## m-hafnium oxide, hydrogen–barium complex (Hᵢ–Ba_Hf), charge -1, C1 symmetry, atom: the defect's H, with 1 O, 1 Hf and 1 Ba as neighbours
r2SCAN results
largest principal self-force constant with all other atoms frozen: 44.0 eV/Å²
intermediate principal value of the onsite force-constant tensor Φii (all other atoms clamped): 3.09 eV/Å²
lowest eigenvalue of the single-atom Hessian (all other atoms frozen): 1.35 eV/Å²
harmonic zero-point energy difference (H minus D): 88 meV

## 4H-SiC (space group P63mc), Cl on C's site next to interstitial H, 4H polytype, charge 0, Cs symmetry, atom: the defect's H, with 1 Si as neighbours
r2SCAN results
largest principal self-force constant with all other atoms frozen: 18.1 eV/Å²
intermediate principal value of the onsite force-constant tensor Φii (all other atoms clamped): 7.10 eV/Å²
lowest eigenvalue of the single-atom Hessian (all other atoms frozen): 7.03 eV/Å²
harmonic zero-point energy difference (H minus D): 89 meV